AlF3/α-AlF3(01-12) with one AlF3 unit added, reaction Al* + 3 F* + 2 HI(g) → AlFI2(g) + 2 HF(g) at the added Al atom (originally bonded to 5 F), 1.92 nm² cell / r²SCAN+rVV10 (remark: this method missed its lab check on which materials etch) / ΔE_rxn per atom removed (overall reaction): 4.15 eV
beta-ZrF4 (100), reaction Zr* + 4 F* + 4 SiH4(g) → Zr vacancy + ZrH4(g) + 4 SiH3F(g) at a top Zr atom (originally bonded to 6 F), 1.54 nm² cell / HSE06-D3(BJ)//r²SCAN+rVV10 (remark: r2SCAN+rVV10 missed its lab check on which materials etch) / ΔE_rxn per atom removed (overall reaction): 8.04 eV
ZrF4 (amorphous), reaction Zr* + 4 F* + 2 CH4(g) → Zr vacancy + ZrF2(CH3)2(g) + 2 HF(g) at a top Zr atom (originally bonded to 6 F), 1.39 nm² cell / r²SCAN+rVV10 (remark: this method missed its lab check on which materials etch; one site of one small amorphous model) / ΔE_rxn per atom removed (overall reaction): 7.84 eV
clean surface of amorphous Al2O3, reaction Al* + 3 H(Me2amd)(g) → Al vacancy holding 3 H + Al(Me2amd)3(g) (Me2amd = N,N'-dimethylacetamidinate) at a top Al atom (originally bonded to 3 O), 1.11 nm² cell / ωB97M-V//r²SCAN+rVV10 (remark: r2SCAN+rVV10 missed its lab check on which materials etch; one patch of a glass that a learned potential made) / ΔE_rxn per atom removed (overall reaction): -1.64 eV
SnO2 bulk phase [P42/mnm], etch reaction SnO2(s) + 4 CH3OH(g) → Sn(OCH3)4(g) + 2 H2O(g) / r²SCAN+rVV10 / ΔE_rxn per atom removed (overall reaction): 2.14 eV
Ga2O3 bulk phase [C2/m], etch reaction 1/2 Ga2O3(s) + 3 HCl(g) + 2 PMe3(g) → GaCl3(PMe3)2(g) + 1.5 H2O(g) / HSE06-D3(BJ)//r²SCAN+rVV10 (remark: only r2SCAN+rVV10 has a lab check's verdict) / ΔE_rxn per atom removed (overall reaction): -2.56 eV
(001) SnF4 surface, reaction Sn* + 4 F* + HNMe2(g) → Sn vacancy + SnF3(NMe2)(g) + HF(g) at a top Sn atom (originally bonded to 6 F), 1.65 nm² cell / ωB97M-V//r²SCAN+rVV10 (remark: r2SCAN+rVV10 missed its lab check on which materials etch) / ΔE_rxn per atom removed (overall reaction): 4.58 eV
In2O3 bulk phase [Ia-3], etch reaction 1/2 In2O3(s) + 3 HCl(g) + 2 PMe3(g) → InCl3(PMe3)2(g) + 1.5 H2O(g) / HSE06-D3(BJ)//r²SCAN+rVV10 (remark: only r2SCAN+rVV10 has a lab check's verdict) / ΔE_rxn per atom removed (overall reaction): -2.95 eV
TiO2 bulk phase [I41/amd], etch reaction TiO2(s) + 4 HCOOH(g) → Ti(HCOO)4(g) + 2 H2O(g) / RPBE//r²SCAN+rVV10 (remark: only r2SCAN+rVV10 has a lab check's verdict) / ΔE_rxn per atom removed (overall reaction): 0.79 eV
LiF bulk phase [Fm-3m], etch reaction LiF(s) + 2 pyridine(g) → LiF(py)2(g) (py = pyridine) / ωB97M-V//r²SCAN+rVV10 (remark: only r2SCAN+rVV10 has a lab check's verdict) / ΔE_rxn per atom removed (overall reaction): 1.19 eV
(110) ZnF2 with one additional ZnF2 unit, reaction Zn* + 2 F* + SiCl4(g) → ZnFCl(g) + SiFCl3(g) at the added Zn atom (originally bonded to 5 F), 1.65 nm² cell / rev-vdW-DF2//r²SCAN+rVV10 (remark: r2SCAN+rVV10 missed its lab check on which materials etch) / ΔE_rxn per atom removed (overall reaction): 0.69 eV
chlorinated m-HfO2(-111) with 9.2 Cl/nm², reaction Hf* + 4 Cl* + HNMe2(g) → Hf vacancy + HfCl3(NMe2)(g) + HCl(g) at a top Hf atom (originally bonded to 4 O and 3 Cl), 1.31 nm² cell / RPBE//r²SCAN+rVV10 (remark: r2SCAN+rVV10 missed its lab check on which materials etch; includes the strain of a crowded layer; may include a rearrangement of the surface) / ΔE_rxn per atom removed (overall reaction): -1.59 eV
MgCl2(10-14), reaction Mg* + 2 Cl* + 2 HCOOH(g) → Mg vacancy + Mg(HCOO)2(g) + 2 HCl(g) at a top Mg atom (originally bonded to 5 Cl), 1.56 nm² cell / ωB97M-V//r²SCAN+rVV10 (remark: r2SCAN+rVV10 missed its lab check on which materials etch) / ΔE_rxn per atom removed (overall reaction): 2.96 eV
ScF3 bulk phase [Pm-3m], etch reaction ScF3(s) + HBr(g) → ScF2Br(g) + HF(g) / ωB97M-V//r²SCAN+rVV10 (remark: only r2SCAN+rVV10 has a lab check's verdict) / ΔE_rxn per atom removed (overall reaction): 3.86 eV
LaCl3 bulk phase [P63/m], etch reaction LaCl3(s) + CH4(g) → LaCl2(CH3)(g) + HCl(g) / r²SCAN+rVV10 / ΔE_rxn per atom removed (overall reaction): 6.25 eV
NiCl2 bulk phase [R-3m], etch reaction NiCl2(s) + HNMe2(g) → NiCl(NMe2)(g) + HCl(g) / rev-vdW-DF2//r²SCAN+rVV10 (remark: only r2SCAN+rVV10 has a lab check's verdict) / ΔE_rxn per atom removed (overall reaction): 2.58 eV